First-principles data

r²SCAN+D3 run on calcium selenogallate (Cc) finished: energy of formation = -1.09 eV per atom
r²SCAN run on SrCo5P3 (Cmcm) finished: energy of formation = -0.60 eV per atom
GGA-PBE run on NdCuGa (Pnma) finished: energy of formation = -0.47 eV per atom
GGA-PBE run on YPtSi (P63/mmc) finished: energy of formation = -1.16 eV per atom
r²SCAN run on BaCu2S2 (I4/mmm) finished: energy of formation = -1.11 eV per atom
r²SCAN+U run on FeNbI6 (P-31m) finished: energy of formation = -0.50 eV per atom
GGA-PBE run on NaMn2Br6 (C2/m) finished: energy of formation = -0.90 eV per atom
r²SCAN run on TaVP (Pnma) finished: energy of formation = -0.91 eV per atom
r²SCAN+rVV10 run on silver bismuth tetraiodide (P2/m) finished: energy of formation = -0.42 eV per atom
r²SCAN run on TiFeBe4 (P-3m1) finished: energy of formation = -0.21 eV per atom
GGA-PBE run on LaMnGe3 (Pm-3m) finished: energy of formation = -0.23 eV per atom
r²SCAN run on ScCo3BeB (P6/mmm), no spin finished: energy of formation = -0.31 eV per atom
r²SCAN run on RbMg(CO3)F (P-62m) finished: energy of formation = -2.45 eV per atom
r²SCAN run on NaCaP (F-43m) finished: energy of formation = -1.00 eV per atom
GGA-PBE run on Sr2ZnAs2 (Pmmn) finished: energy of formation = -0.96 eV per atom
r²SCAN run on V2W2GeC3 (P-6m2), no spin finished: energy of formation = -0.23 eV per atom
r²SCAN+rVV10 run on NaNi3O6Br (P3) finished: energy of formation = -1.05 eV per atom
r²SCAN run on Lu3TaO7 (C222_1) finished: energy of formation = -3.66 eV per atom
r²SCAN run on BaIrP (P2_13) finished: energy of formation = -1.09 eV per atom
r²SCAN+rVV10 run on cupric chloride (P2_1/c) finished: energy of formation = -0.78 eV per atom [experiment: CuCl2 (C2/m): formation enthalpy = -220.1 kJ/mol (298 K)]
r²SCAN run on PaAsTe (P4/nmm) finished: energy of formation = -1.02 eV per atom
r²SCAN+U run on SrLaVO4 (I4mm) finished: energy of formation = -3.22 eV per atom
r²SCAN+U+rVV10 run on Mn(BF4)F (Cmc2_1) finished: energy of formation = -2.98 eV per atom
PBE+U run on Ca4FeO5 (C2/m) finished: energy of formation = -2.84 eV per atom